Computed values

Task: estimate the hybrid DFT (HSE06) result for a N_O-N_O pair in baddeleyite (zirconia) (charge +2, spin 1, on the O site with 3 Zr at a mean 2.09 Å and the O site with 3 Zr at a mean 2.09 Å, about C1 symmetry, nucleus: Zr with 5 O at 2.03 to 2.17 Å and 2 N at 2.23 to 2.38 Å, 2.23 Å from the atom with the most spin) (remark: the ground state is unsure; the isotropic part is numerically unsure by about 3 MHz; the isotropic part lacks core polarization).
Answer: ⁹¹Zr Fermi contact term A_iso 14.2 MHz